First-principles data

- a-Si3N4 with 4.3 NH2/nm² and 4.3 NH/nm², HfCl4 adsorbed on a full inhibitor layer of trichloro(propyl)silane (bound by Si(nPr)Cl3 + H* → SiC3H7Cl2* + HCl; 2.6 per nm²), less one molecule per cell,, 1.16 nm² supercell, gas pressure 10 Pa: transition-state theory on r2SCAN+rVV10 (remark: not checked against measurements; one patch of a glass that a learned potential made; the slab has a lower form; with estimated vibrations) log10 θ_eq of the intact molecule at 250 °C, neglecting reactions -9.5
- amorphous indium gallium zinc oxide (In:Ga:Zn = 2:1:2 in atomic ratio) with interstitial oxygen, charge -2, as an oxide ion, with O bonded to Zn at 1.95 Å, Zn at 1.98 Å, Ga at 2.03 Å, In at 2.29 Å: r²SCAN (remark: a learned potential made the glass) largest harmonic vibrational wavenumber with only the defect atoms free to move 565 cm-1, QTAIM charge of that O atom -1.29 e
- SiH2Cl2 adsorbed on bare Ti(0001), coverage 0.84 per nm², reacted: split into SiH (on Ti), H (on Ti) and 2 × Cl (on Ti), 1 Si-H and 2 Si-Cl bonds opened: r2SCAN+rVV10 (remark: the slab's magnetism is unchecked; the slab's magnetism is probably much exaggerated; some Bader basins are ill defined) net Bader charge on the adsorbate's original atoms -3.37 e
- a-InGaZnO (In:Ga:Zn = 1:1:2), O atom (bonded to 4 Zn; 3.32 Å from the defect) at an O vacancy holding one H (charge +1; as H on metal; the missing O was bonded to 1 Ga and 2 Zn; nearest metals Zn at 1.7 Å, Zn at 1.8 Å, Ga at 2.6 Å, Zn at 3.1 Å and Ga at 3.2 Å): HSE06 on r2SCAN geometries (remark: such values missed their lab check; a learned potential made the glass) ¹⁷O NMR quadrupolar coupling parameter C_Q -1.47 MHz
- isolated slab with 8 metal-atom layers built from bulk ferroelectric Pca21 HfO2 in the (011) orientation, polar axis [001], coverage of 1 H2O per 37 Å² on each face, with 1 H⁺ per 37 Å² shifted from the positive face to the negative face: LDA on r2SCAN+rVV10 geometries (remark: not checked against measurements) surface energy γ (mean of both faces, relative to the crystal and free H2O at 0 K) 0.9 J/m2, ΔE vs. bulk m-phase (P21/c) and free H2O at 0 K 301.9 meV per cation, E_rel of the parent crystal (reference: bulk monoclinic P21/c) 48.6 meV per cation
- rhombohedral BaTiO3 in R3m, interstitial Cu: HSE (remark: a lower state may be missing; less sure for a partly filled d or f shell; the host's gap is unsure; this method missed its lab check) (+2/+3) level relative to the valence band maximum 1.24 eV, (+2/+3) level's depth below the conduction band minimum 3.05 eV, (+1/+2) level relative to the valence band maximum 2.68 eV, (+1/+2) level's depth below the conduction band minimum 1.61 eV
- polar orthorhombic ZrO2 (space group Pca2_1) with 3.12% of the cations replaced by Al and 3.12% by Ta, zero pressure, one Zr30AlTaO64 SQS: r2SCAN+rVV10 (remark: not checked against measurements) bulk modulus (Voigt–Reuss–Hill average) 202 GPa, isotropic aggregate shear modulus, (G_V + G_R)/2 105 GPa
- polar orthorhombic (Pca21) ZrO2 with La on 6.25% of the cation sites and compensating vacancies on 1.56% of the O sites, stress-free, one quasi-random Zr30La2O63 cell: LDA (remark: not checked against measurements) bulk modulus (Voigt–Reuss–Hill average) 209 GPa, isotropic aggregate shear modulus, (G_V + G_R)/2 98 GPa
- ordered GeSe0.75S0.25 in P-1, triclinic, Se-site As, ordered alloy, Wyckoff site 2i with 3 Ge neighbors at an average distance of 2.57 Å, chemical potentials of the pure elements: r2SCAN+rVV10 with HSE06 band edges (remark: not checked against measurements) ΔH_f (E_F = E_VBM + E_g/2) 0.86 eV, preferred defect charge q with the electron chemical potential at mid-gap -1 e
- a-InGaZnO (In:Ga:Zn = 5:1:3), O atom (bonded to 3 In and 1 Zn; 1.74 Å from the defect) at an O vacancy (charge 0; the missing O was bonded to 4 In; nearest metals In at 1.7 Å, In at 1.9 Å, In at 2.1 Å, In at 2.6 Å and Zn at 3.2 Å): r²SCAN (remark: such values missed their lab check; a learned potential made the glass; it may ionize in a larger cell; the sign means little, as η is near 1) ¹⁷O NMR quadrupolar coupling parameter C_Q 2.64 MHz, EFG tensor asymmetry 0.99
- amorphous In-Zn oxide (In:Zn = 1:1), Zn atom (bonded to 4 O at 1.91 to 2.10 Å), defect-free, quenched sample 4: HSE06 on r2SCAN geometries (remark: such values missed their lab check; a learned potential made the glass) ⁶⁷Zn quadrupolar coupling constant C_Q 27.6 MHz
- a 5-layer stack of BN in Ab Ca Ab Ba Ac stacking, sites lettered from the bottom, anions in capitals: HSE06 on r2SCAN+rVV10 geometries (remark: not checked against measurements) calculated band gap 5.5 eV